crystal, space group, system, method, result
(101)-oriented α-cristobalite SiO2 with a single-silanol surface concentration of 4.9 × 10¹⁴ cm⁻², -, "surface O atom (bonded to H and Si, and to Ga of the adsorbate; donating an H bond to O; 0.2 Å below the adsorbate-free surface's top heavy atom) beside intact adsorbed GaMe3, coverage 0.61 per nm²", r2SCAN on r2SCAN+rVV10 geometries, net Bader charge of the oxygen atom in the ground state -1.49 e; Bader charge of O with the core hole (hole charge included) -0.91 e
monoclinic hafnia, P2_1/c, "N at an interstitial site (N_i), charge +1", r2SCAN meta-GGA, "O Bader charge (mean of 2 atoms, 1.5 Å from defect centre) -0.95 e; Bader charge on a single Hf atom at 2.2 Å from the defect centre 2.58 e; Bader charge on a single O atom at 2.4 Å from the defect centre -1.26 e; Bader charge on a single Hf atom at 2.4 Å from the defect centre 2.66 e; Bader charge on a single O atom at 2.5 Å from the defect centre -1.28 e; Bader charge on a single O atom at 2.7 Å from the defect centre -1.34 e"